Simulation summary

Calculations on Ti₃SiO₈ (#71) with LDA (remark: doubtful: it includes the strain energy of another functional's geometry) yield an alloy formation enthalpy from the P42/mnm parent compounds TiO₂ and SiO₂ of 39.60 meV/atom.
With PBE, we obtain for TiSiO4 (I41md) (remark: doubtful: it includes the strain energy of another functional's geometry) an alloy formation enthalpy from the P42/mnm parent compounds TiO₂ and SiO₂ of 74.52 meV/atom.